Within DD-PBE0 on HSE06 geometries, the Sn_Ga-N_As associate in zinc-blende gallium(III) arsenide in No. 216 (charge 0, spin 1/2, about C3v symmetry, nucleus: Ga with 1 N at 2.03 Å and 3 As at 2.47 to 2.52 Å, 2.03 Å from the atom with the most spin, mean of 3 alike) (remark: a mean over unlike nuclei or directions) is found to have a N↑ − N↓ in the atom's Voronoi cell of 0.019 electrons. The Ti_Zr-F_O associate in monoclinic zirconium oxide in No. 14 (charge 0, spin 1/2, on the O site with 3 Zr at a mean 2.09 Å, about C1 symmetry, nucleus: Zr with 7 O at 2.07 to 2.26 Å, 3.41 Å from the atom with the most spin) was studied in PBEsol on HSE06 geometries, where its N↑ − N↓ in the atom's Voronoi cell equals 0.015 electrons. Within r2SCAN on HSE06 geometries, the Mn_i-Ga_Si associate in diamond cubic elemental silicon (charge 0, spin 2, about Cs symmetry, nucleus: Si with 3 Si at 2.35 to 2.39 Å, 1 Ga at 2.47 Å and 1 Mn at 2.70 Å, 2.7 Å from the atom with the most spin, mean of 2 alike) is found to have a N↑ − N↓ in the atom's Voronoi cell of 0.044 electrons. Within HSE06, the In_Sn defect in rutile stannic oxide in No. 136 (charge 0, spin 1/2, about Cs symmetry, nucleus: Sn with 6 O at 2.04 to 2.08 Å, 4.89 Å from the atom with the most spin, mean of 2 alike) is found to have a N↑ − N↓ in the atom's Voronoi cell of 0.000 electrons. Within HSE06, the Rh_Si defect in β-trisilicon tetranitride in No. 176 (charge -1, spin 1, about C1 symmetry, nucleus: Si with 4 N at 1.66 to 1.76 Å, 2.91 Å from the atom with the most spin) is found to have a N↑ − N↓ in the atom's Voronoi cell of 0.017 electrons, an atomic s spin population ρs (PAW sphere) of 0.001 electrons, a PAW-sphere p spin population of the atom of 0.002 electrons and a d contribution to the site's PAW-sphere spin magnetisation of 0.006 electrons. N on O's site next to N on O's site in hexagonal La2O3 in P-3m1 (charge +2, spin 1, on the O site with 6 La at a mean 2.73 Å and the O site with 4 La at a mean 2.39 Å, about Cs symmetry, nucleus: La with 5 O at 2.28 to 2.66 Å and 2 N at 2.47 to 3.04 Å, 3.04 Å from the atom with the most spin, mean of 2 alike) was studied in HSE06, where its N↑ − N↓ in the atom's Voronoi cell equals 0.047 electrons, its atomic s spin population ρs (PAW sphere) equals 0.002 electrons, its PAW-sphere p spin population of the atom equals 0.006 electrons, its d contribution to the site's PAW-sphere spin magnetisation equals 0.021 electrons and its f component of the site's PAW-sphere spin magnetisation equals 0.011 electrons. Within PBEsol on HSE06 geometries, the W_Hf-Mg_Hf associate in m-hafnium dioxide (charge -2, spin 1, about C1 symmetry, nucleus: Hf with 7 O at 2.04 to 2.25 Å, 3.42 Å from the atom with the most spin) is found to have a N↑ − N↓ in the atom's Voronoi cell of 0.012 electrons. The Y_Hf-Si_Hf associate in hafnon (hafnium orthosilicate) (charge 0, spin 1/2, about Cs symmetry, nucleus: Si with 4 O at 1.59 to 1.70 Å, 1.7 Å from the atom with the most spin) was studied in r2SCAN on HSE06 geometries (remark: a lower, rearranged state exists), where its N↑ − N↓ in the atom's Voronoi cell equals -0.011 electrons. Within HSE06, Li on Al's site next to Ti on Al's site in wurtzite AlN in P63mc (charge 0, spin 1/2, about Cs symmetry, nucleus: Ti with 4 N at 1.84 to 1.93 Å, part of the defect, 4.97 Å from the atom with the most spin) is found to have a N↑ − N↓ in the atom's Voronoi cell of 0.002 electrons and a d contribution to the site's PAW-sphere spin magnetisation of 0.002 electrons. Within HSE06, Si on Y's site next to a vacancy of O in cubic Y2O3 in Ia-3 (charge +2, spin 1/2, on the Y site with 6 O at a mean 2.28 Å, about C1 symmetry, nucleus: Si with 4 O at 1.68 to 1.69 Å, part of the defect, 3.74 Å from the atom with the most spin) is found to have a N↑ − N↓ in the atom's Voronoi cell of 0.010 electrons and a PAW-sphere p spin population of the atom of -0.001 electrons. Within r2SCAN on HSE06 geometries, the S_C defect in carbon in No. 227 (charge -1, spin 1/2, about C2v symmetry, nucleus: C with 4 C at 1.52 to 1.55 Å, 2.54 Å from the atom with the most spin, mean of 2 alike) (remark: probably depends on the cell's size) is found to have a N↑ − N↓ in the atom's Voronoi cell of 0.009 electrons. The Sc_Si-Cl_C associate in 4H-carborundum (4H polytype, charge +1, spin 1/2, on the quasi-cubic site of C and the quasi-cubic site of Si, about Cs symmetry, nucleus: Si with 3 C at 1.83 to 1.84 Å, 1 Cl at 2.53 Å and 2 Si at 2.60 to 2.61 Å, with the most spin) was studied in HSE06, where its N↑ − N↓ in the atom's Voronoi cell equals 0.358 electrons, its atomic s spin population ρs (PAW sphere) equals 0.017 electrons, its PAW-sphere p spin population of the atom equals 0.155 electrons and its d contribution to the site's PAW-sphere spin magnetisation equals 0.011 electrons. Within r2SCAN on HSE06 geometries, the W_Hf-Si_Hf associate in hafnium zirconate in No. 7 (polar orthorhombic phase, Hf and Zr in alternate (001) planes, charge -1, spin 3/2, about C1 symmetry, nucleus: O with 2 Zr at 2.00 to 2.14 Å and 1 W at 2.06 Å, 2.06 Å from the atom with the most spin) is found to have a N↑ − N↓ in the atom's Voronoi cell of 0.103 electrons. The Al_Si-Al_Si associate in zircon-type ZrSiO4 (charge -1, spin 1/2, about Cs symmetry, nucleus: Al with 4 O at 1.70 to 1.81 Å, part of the defect, 1.81 Å from the atom with the most spin) was studied in r2SCAN on HSE06 geometries (remark: this charge is never the stable one), where its N↑ − N↓ in the atom's Voronoi cell equals -0.008 electrons. The P_O defect in bixbyite indium sesquioxide (charge +2, spin 1/2, about C1 symmetry, nucleus: P with 1 O at 1.61 Å and 3 In at 2.36 to 2.74 Å, part of the defect and with the most spin) was studied in HSE06 (remark: this charge is never the stable one), where its N↑ − N↓ in the atom's Voronoi cell equals 0.601 electrons, its atomic s spin population ρs (PAW sphere) equals 0.010 electrons, its PAW-sphere p spin population of the atom equals 0.321 electrons and its d contribution to the site's PAW-sphere spin magnetisation equals 0.009 electrons. Within PBEsol on HSE06 geometries, the P_N-Fe_Ga associate in wurtzite gallium(III) nitride in No. 186 (charge +1, spin 2, about C3v symmetry, nucleus: P with 1 Fe at 2.22 Å and 3 Ga at 2.26 Å, part of the defect, 2.22 Å from the atom with the most spin) (remark: may be spin-contaminated) is found to have a N↑ − N↓ in the atom's Voronoi cell of -0.040 electrons.